According to r²SCAN, interstitial oxygen complexed with tellurium at a substitutional site in diamond cubic Si (space group No. 227) (q = +2) (remark: such values missed their lab check; one k-point can split like atoms by about 0.3 eV; the frozen core may make Si's shifts 10 to 20% too large) has an initial-state shift in Si 2p core-electron binding energy (ΔCEBE) from its perfect-crystal value, for a single atom 1.5 Å from the defect center of 1.64 eV, an initial-state shift in Si 2p core-electron binding energy (ΔCEBE) from its perfect-crystal value, for a single atom 2.9 Å from the defect center of 0.85 eV, an initial-state Si 2p BE shift vs. the perfect crystal (avg. of 2 atoms, 3.1 Å from defect center) of 1.35 eV, an initial-state Si 2p BE shift vs. the perfect crystal (avg. of 2 atoms, 3.3 Å from defect center) of 0.51 eV, an initial-state Si 2p BE shift vs. the perfect crystal (avg. of 2 atoms, 3.7 Å from defect center) of 0.66 eV and an initial-state Si 2p core-level binding energy shift relative to the pristine crystal, averaged over 2 atoms at 3.8 Å from the defect center (lower value of 2 inequivalent site types at that distance) of 0.31 eV.